Computed values

We ran PBEsol+DMFT on ZrMoSe4 (P-6m2) (remark: doubtful: differences from other cells or methods may come from unequal k-meshes, smearings or other settings) and found that its quasi-particle mass in units of the bare band mass is 1.023.
We ran PBEsol+DMFT on ZrMoSi2 (Pmm2, no. 25) (remark: doubtful: differences from other cells or methods may come from unequal k-meshes, smearings or other settings) and found that its quasi-particle mass in units of the bare band mass is 1.064.